| Formula | Space group | Case | Theory | Remark | Result |
|---|---|---|---|---|---|
| hydroxylated β-Ga2O3(010) (5.8 terminal OH/nm², 5.8 bridging OH/nm²) | - | O atom (in C2H3O2; bonded to C, and to Ga of the surface; one of 2 alike) of the adsorbed product of the step OH* + AcOH → OAc* + H2O, at a coverage of 0.73/nm² | r²SCAN+rVV10 | the product may have lower forms | O-C bond distance 1.26 Å; adsorbate–substrate bond distance d(O–Ga) 2.09 Å; height h above the top non-H atom of the adsorbate-free slab 0.0 Å |
| Ba-doped, O-deficient tetragonal HfO2 (P42/nmc) with Ba on 6.25% of cation sites and compensating vacancies on 3.12% of O sites | - | -2% biaxial strain relative to the polar phase's (001) plane, lowest-energy orientation for this phase, one Hf30Ba2O62 SQS cell | DFT-r2SCAN | not checked against measurements; the tetragonal cell is distorted, and is tetragonal only on average | average high-frequency dielectric constant ε∞ 4.65 |
| alpha-Al2O3 | R-3c | C on O's site next to La on Al's site, charge -1, spin 1/2, about C1 symmetry, nucleus: La with 7 O at 2.15 to 3.03 Å and 1 C at 2.32 Å, part of the defect, 2.32 Å from the atom with the most spin | DFT-HSE06 | the isotropic part lacks core polarization | A_iso(¹³⁹La) 552 MHz; anisotropic ¹³⁹La hyperfine coupling constant b (A∥ = a + 2b) 59.8 MHz |
| HF-mediated Hf–O bond scission in the HfO2 model cluster HfF3-OHf(OH)3 in water | - | 3 extra explicit H2O, [etchant] = 1 M, incoming ligand coordinates to the metal first | PBE0-D3(BJ)/SMD//B3LYP-D4 | this method missed its lab check; includes the metal's uptake of water; the metal may hold too few waters; forms with a further bridge, which can be much lower, were left out | reactant-complex free energy at 25 °C, referenced to the free reactants -88.2 kJ mol⁻¹; G(TS1) − G(separated reactants) for Hf–F bond formation with H transfer at 25 °C -60.0 kJ mol⁻¹; free energy at 25 °C of the intermediate with the bond unbroken and a new non-aqua ligand on the metal centre, relative to the isolated reactants -141.1 kJ mol⁻¹; relative free energy of TS2 at 25 °C (Hf-O cleavage, separated reactants taken as zero) -82.8 kJ mol⁻¹; free energy of the product complex with respect to the isolated reactants at 25 °C -107.4 kJ mol⁻¹ |
| bimolecular gas-phase insertion step GeH2 + MoO2Cl2 → MoO2(GeH2Cl)Cl | - | - | PW6B95-D3(BJ)//ωB97X-D3(BJ) | the same calculation in ωB97M-V missed its lab check on transition metals' reaction enthalpies | enthalpy change from reactants to products at 298 K -131.9 kJ mol⁻¹ |
| the aqueous oxidation of the Si-C bond of Si(OH)F2-CH3 (a cluster model of a low-k organosilicate) by H2O2 | - | 3 further explicit waters, etchant at 1 mol/L, multistep oxidation | LC-ωPBE-D3(BJ)/SMD//B3LYP-D4 | this method missed its lab check; the change with temperature is unreliable | lg(k/s⁻¹) per bond from Eyring theory at 80 °C and c(etchant) = 1 mol/L -13.6 |
| pristine Cu2O (111) facet | - | surface Cu atom (bonded to O, and to Cl of the adsorbate; 0.7 Å below the adsorbate-free surface's top heavy atom) beside reacted SiMe3Cl (split into C3H9Si (on Cu and O) and Cl (on Cu)), at a coverage of 0.81/nm² | r²SCAN ΔSCF on r²SCAN+rVV10 geometries | its lab check passed, but had no case like this; another termination may be more stable; the surface is metastable, as it has a lower form; includes a rearrangement of the slab; its calibration, in a metal, may not carry over; other products may be lower; less sure for a transition metal in a compound | Cu 2p3/2 BE (vs. E_vac of the adsorbate-free surface, one-point calibration to experiment) 937.66 eV |
| single O atom on the Ir(211) surface bearing 1.6 CH3C5H4 per nm² | - | slab cell with a surface area of 1.82 nm² | RPBE//rev-vdW-DF2 | the same calculation in rev-vdW-DF2 missed its lab check on clean surfaces; the clean surface's cell may differ in width | change in adsorption energy relative to the clean surface (positive = weaker binding) 0.00 eV |
| amorphous SiO2 capacitor with TiN(001) electrodes and 1.7 excess O atoms per nm² | - | N atom (bonded to 5 Ti at 2.04 to 2.11 Å; 2.1 Å from the defect's centre; 2.2 Å into the electrode from the electrode's outer plane) at a Ti vacancy (in the electrode's outer plane) in a stack | PBEsol ΔSCF on r²SCAN geometries | atoms' shifts narrowly missed their lab check; one small model of the interface | defect-induced shift in the N 1s binding energy of the same atom -0.71 eV; N 1s chemical shift due to initial-state effects, relative to the same atom in the defect-free system -0.65 eV; final-state component of the N 1s CLS vs. the same atom in the defect-free cell -0.06 eV |
| the reaction Ru(dmpd)2* → Ru(CH3C(CH2)CHC(CH2)CH2)(dmpd)* + H* on Ru(10-15) precovered with 11.8 H per nm² | - | 1.69 nm² cell, dmpd: 2,4-dimethylpentadienyl | r²SCAN+rVV10//rev-vdW-DF2 | the same calculation in rev-vdW-DF2 missed its lab check on clean surfaces' barriers; it binds differently on the clean surface | TS energy shift, covered minus clean surface, gas-referenced 2.50 eV |
| gaseous C3F6 | - | name: hexafluoropropene | G0W0@ωB97X-D3(BJ)//ωB97X-D3(BJ) | - | EB of occupied level 1 (numbered from the HOMO, degenerate levels grouped) 11.1 eV; EB of occupied level 2 (numbered from the HOMO, degenerate levels grouped) 14.7 eV; EB of occupied level 3 (numbered from the HOMO, degenerate levels grouped) 15.8 eV; EB of occupied level 4 (numbered from the HOMO, degenerate levels grouped) 16.2 eV; EB of occupied level 5 (numbered from the HOMO, degenerate levels grouped) 16.9 eV; EB of occupied level 6 (numbered from the HOMO, degenerate levels grouped) 17.3 eV |
| initially bare Si(100), with buckled dimers (p(2×2)), then modified (added H: 6.8 per nm²) | - | recoil ejection of SiH from the surface, kick along the outward normal to the group SiH as a whole, which has 3 Si-Si bonds to the surface and whose Si lies 1.40 Å below the highest atom, 1.18 nm² cell at 0 K | DFT-r2SCAN | - | average Si-Si bond length to the surface before the kick 2.38 Å; d(Si-H) within the group, prior to the kick 1.49 Å; Σq_Bader of the group before the kick -0.01 e |
| copper dialuminide (CuAl2) | #140 | randomly distributed Mg_Al substitutional defects, concentration 18% on the aluminum sublattice, 11.9 per 100 sites overall | DFT-PBEsol | - | g(EF), electronic density of states per atom at the Fermi level 0.35 states/(eV atom) |
| AlN(0001), with three F for every four top Al atoms | - | surface Al atom (bonded to F and 3 N; 1.7 Å below the adsorbate-free surface's top heavy atom; one of 2 alike) beside intact adsorbed WF6, coverage 1.00 per nm² | HSE06 ΔSCF on r²SCAN+rVV10 geometries | its lab check passed, but had no case like this; the slab has an unscreened polarization field; the slab's own field lowers the top's lines by roughly 0.55 eV against the substrate's; its calibration, in a metal, may not carry over; a bond of the surface opens | Al 2p3/2 BE (vs. E_vac of the adsorbate-free surface, one-point calibration to experiment) 79.73 eV |
| Nb4N3 | #139 | vacancy-mediated migration of Ag, substituting for Nb, as a complex with a vacant Nb site | optB86b-vdW on r²SCAN geometries | not checked against measurements; activation energies built on it missed their lab check | migration barrier within the (001) plane 3.50 eV; upper bound on the 3D migration barrier 4.39 eV; highest saddle-point energy for solute jumps, relative to the most stable solute–vacancy pair 1.92 eV |
| N_O in amorphous Ga-Zn oxide (Ga:Zn = 2:1) | - | for EF at the conduction band minimum and ½N2 and ½O2 reservoirs, at the oxygen site formerly bound to gallium at 1.83 and 1.84 Å and zinc at 2.02 Å | DFT-HSE06 | a learned potential made the glass; not checked against measurements, and a related check on crystals missed; a single hole may be bound too weakly; one site in one model | defect formation energy E^f[X^q] for q = 0 4.58 eV |